DFT results

According to DFT (LDA), Mg<sub>4</sub>Zn<sub>3</sub>O<sub>7</sub> (space group R-3m, #166) (+2.25% [0001] uniaxial strain, lateral dimensions fixed) has a harmonic mean of the directional hole effective masses of 1.170 mₑ.

At the DFT-PBE level, Pb4ZnS4Se (space group Cm) shows a harmonic mean of the directional hole effective masses of 1.538 mₑ.

According to r2SCAN+D3(BJ), cubic KGeI<sub>3</sub> has a harmonic mean of the directional hole effective masses of 0.036 mₑ.

According to GLLB-SC, cubic perovskite SrTiO<sub>3</sub> (remark: doubtful) has a harmonic mean of the directional hole effective masses of 1.955 mₑ.

According to DFT-PBEsol, Ag<sub>3</sub>AsSe<sub>3</sub> (space group R3c, #161) (+1% (0001) biaxial strain) has a harmonic mean of the directional hole effective masses of 0.345 mₑ, an energy relative to the unstrained structure of 0.725 meV atom⁻¹ and a mean in-plane normal stress in the tension-positive convention of 0.561 GPa.

At the PBE+D3(BJ) level, W<sub>2</sub>Mo<sub>2</sub>SSe<sub>7</sub> (space group Pm, #6) (+3% (001) biaxial strain) shows a harmonic mean of the directional hole effective masses of 0.720 mₑ, an energy relative to the unstrained structure of 23.44 meV atom⁻¹ and a mean in-plane normal stress in the tension-positive convention of 6.315 GPa.

At the AM05 level, LaScO3 (space group P-3m1) (on the lattice of LaYO3) shows a harmonic mean of the directional hole effective masses of 3.511 mₑ.

At the DFT (LDA) level, WMoSe<sub>2</sub>Te<sub>2</sub> (space group P3m1, #156) (+1.5% [11-20] uniaxial strain, lateral dimensions fixed) shows a harmonic mean of the directional hole effective masses of 1.057 mₑ.

According to PBE+D3(BJ), CuScCl<sub>4</sub> (space group P2/m, #10) (remark: doubtful) has a harmonic mean of the directional hole effective masses of 2.183 mₑ.

At the DFT-r2SCAN level, CaBaHfZrO<sub>6</sub> (space group Pm, #6) (remark: doubtful) shows a harmonic mean of the directional hole effective masses of 2.118 mₑ.

At the DFT-PBE level, K3NaTe2O6 (space group P-3) shows a harmonic mean of the directional hole effective masses of 2.048 mₑ.

At the r2SCAN+rVV10 level, WMoS<sub>3</sub>Se (space group Cm, #8) (-1.5% (100) biaxial strain) shows a harmonic mean of the directional hole effective masses of 0.771 mₑ.

At the r2SCAN+SOC level, a sheet of AlSe (on the lattice of GaSe) shows a harmonic mean of the directional hole effective masses of 2.829 mₑ.

At the DFT-PBEsol level, CoRh<sub>2</sub>O<sub>4</sub> (space group Fd-3m, #227) (+2% (001) biaxial strain) (remark: doubtful: the gap is so narrow that the bands may be inverted) shows a harmonic mean of the directional hole effective masses of 1.238 mₑ.

At the DFT-PBEsol level, Cs<sub>2</sub>NaAuCl<sub>6</sub> (space group I4/mmm, #139) (-1.2% (110) biaxial strain) (remark: doubtful) shows a harmonic mean of the directional hole effective masses of 2.134 mₑ.

At the DFT-PBEsol level, MgZn<sub>5</sub>O<sub>6</sub> (space group P3m1, #156) (+1% (0001) biaxial strain) shows a harmonic mean of the directional hole effective masses of 0.573 mₑ, an energy relative to the unstrained structure of 1.466 meV atom⁻¹ and a mean in-plane normal stress in the tension-positive convention of 2.106 GPa.

At the GFN1-xTB (tight binding) level, ordered Sn<sub>0.1</sub>Si<sub>0.4</sub>Ge<sub>0.5</sub> (space group Cm, #8) (+2.4% [001] uniaxial strain, lateral dimensions fixed) shows a harmonic mean of the directional hole effective masses of 0.153 mₑ, an energy relative to the unstrained structure of 5.531 meV atom⁻¹ and an axial stress under uniaxial loading (tensile positive) of 3.020 GPa.

At the DFT-r2SCAN level, K<sub>2</sub>PbSnCl<sub>6</sub> (space group P4/mmm, #123) shows a harmonic mean of the directional hole effective masses of 0.141 mₑ.

According to DFT-PBE, ScCdInO4 (space group R3m) (-3% biaxial strain in the (11-20) plane) has a harmonic mean of the directional hole effective masses of 1.730 mₑ, an energy relative to the unstrained structure of 11.77 meV atom⁻¹ and a mean in-plane normal stress in the tension-positive convention of -4.343 GPa.

At the DFT-PBEsol level, ordered AlP<sub>0.25</sub>As<sub>0.75</sub> (space group Pmm2, #25) (+3% (001) biaxial strain) shows a harmonic mean of the directional hole effective masses of 0.240 mₑ, an energy relative to the unstrained structure of 12.98 meV atom⁻¹ and a mean in-plane normal stress in the tension-positive convention of 3.042 GPa.

According to DFT-PBE, Al<sub>3</sub>Nb<sub>3</sub>N<sub>8</sub> (space group R-3m, #166) has a harmonic mean of the directional hole effective masses of 0.605 mₑ.

According to DFT-PBEsol, NaGaTe2 (space group I-42d) has a harmonic mean of the directional hole effective masses of 0.358 mₑ.

At the DFT-PBE level, TiSi3Ge4 (space group P-43m) shows a harmonic mean of the directional hole effective masses of 7.274 mₑ, a G<sub>VRH</sub> of 22.67 GPa, a Young's modulus (Voigt–Reuss–Hill average) of 61.07 GPa, a c<sub>11</sub> of 92.19 GPa and a c<sub>12</sub> of 53.48 GPa.

According to DFT-PBE, Sr<sub>2</sub>SnZrO<sub>6</sub> (space group Amm2, #38) (P = 2 GPa) (remark: doubtful) has a harmonic mean of the directional hole effective masses of 1.354 mₑ.